According to r2SCAN+rVV10 shifted to the HSE06 gap, KNaHfBr6 in P-31c has a direct absorption onset at α = 1 μm⁻¹ of 4.67 eV, a theoretical blueshift of the absorption onset from the bandgap of 0.03 eV, a direct absorption onset at α = 10 μm⁻¹ of 4.71 eV, a 589 nm absorption coefficient due to k-conserving transitions of 0.00 per μm and an ideal solar conversion efficiency of a 0.5 micron thick PV cell without phonon-assisted absorption of 0.0 %.